Calculated properties

With HSE06 on r2SCAN geometries, we obtain for the 102 O atoms in amorphous Ga-Zn oxide (Ga:Zn = 5:1) (defect-free, quenched sample 7) (remark: such values missed their lab check; a learned potential made the glass) an all-site mean magnitude of C_Q (e²qQ/h) for ¹⁷O of 5.39 MHz, a mean oxygen-17 quadrupolar coupling magnitude C_Q for the 92 atoms with 3 metal nearest neighbours of 5.60 MHz and a mean oxygen-17 quadrupolar coupling magnitude C_Q for the 9 atoms with 4 metal nearest neighbours of 3.26 MHz.